AlGa2ScN4 in No. 166 / LDA / harmonic mean of the directional hole effective masses 0.698 m0